DFT results

At the HSE06 level, an interstitial fluorine atom in 4H-SiC (most stable configuration on the diffusion path) (remark: a rival form or path lies close; not checked against measurements) shows a minimum eigenvalue of the elastic dipole tensor P(q = -1), electron chemical potential at the VBM (positive for a defect that expands the host) of 11.2 eV, an elastic dipole tensor, middle principal component, q = -1, E_F at VBM, positive if the defect expands the lattice of 11.2 eV and a largest principal elastic dipole component, q = -1, Fermi level referenced to and set at the VBM (positive sign for lattice dilation) of 15.9 eV.

At the r2SCAN level, an interstitial lithium atom neighboring carbon substituting for oxygen in monoclinic HfO2 (P21/c, monoclinic) (energetically preferred configuration in each charge state) (remark: the supercell may bias an open shell's anisotropy; not checked against measurements) shows a lowest principal elastic dipole moment at charge 0 (positive sign: defect expands the lattice) of 3.8 eV, a P_2 (q = 0), elastic dipole tensor eigenvalue with P_1 ≤ P_2 ≤ P_3 (positive for expansion) of 6.4 eV and a largest principal value of the elastic dipole tensor in charge state 0 (positive for lattice expansion) of 15.6 eV.

At the r2SCAN level, a nitrogen–aluminum divacancy in 2H-AlN (energetically preferred configuration in each charge state) (remark: not checked against measurements) shows a minimum eigenvalue of the elastic dipole tensor P(q = -1), electron chemical potential at the VBM (positive for a defect that expands the host) of -2.6 eV, an elastic dipole tensor, middle principal component, q = -1, E_F at VBM, positive if the defect expands the lattice of 10.1 eV and a largest principal elastic dipole component, q = -1, Fermi level referenced to and set at the VBM (positive sign for lattice dilation) of 10.4 eV.

According to HSE06, an interstitial platinum atom in diamond cubic Si (energetically preferred configuration in each charge state) has a minimum eigenvalue of the elastic dipole tensor P(q = +1), electron chemical potential at the VBM (positive for a defect that expands the host) of 6.5 eV, an elastic dipole tensor, middle principal component, q = +1, E_F at VBM, positive if the defect expands the lattice of 9.1 eV and a largest principal elastic dipole component, q = +1, Fermi level referenced to and set at the VBM (positive sign for lattice dilation) of 11.5 eV.